First-principles data

At the HSE06 ΔSCF on r2SCAN+rVV10 geometries level, a surface Hf atom (bonded to 5 O and 2 F, and to F of the adsorbate; 1.3 Å below the adsorbate-free surface's top heavy atom) beside reacted NF3 (split into NO (with O from the slab, with no bond to the surface) and 3 × F (on Hf)) on fluorinated monoclinic HfO2(001), with 7.6 bridging F per nm² (coverage 0.95 per nm²) (remark: its lab check passed, but had no case like this; one of several forms of this termination; the surface is metastable, as it has a lower form; its calibration, in a metal, may not carry over; other products may be lower; less sure for a transition metal in a compound) shows a BE(Hf 4f7/2) relative to E_vac of the surface prior to adsorption (single-line experimental calibration) of 23.06 eV.